Task: estimate the r²SCAN+rVV10 on r²SCAN geometries result for (0001) cleavage through a layer of substitutional In on Ru sites in Ru (P63/mmc) (3.95 In atoms/nm² (1 per 4 primitive surface cells), charge-neutral supercell, cleaved between atomic layers 2.13 Å apart) (remark: the same calculation in r2SCAN missed its lab check; r2SCAN probably overstates the clean faces' magnetism).
Answer: relaxed ΔW_sep per In atom (bulk-to-surface E_seg, negative if embrittling) -2.39 eV and relative change in relaxed cleavage energy compared with the pristine crystal -23.2 %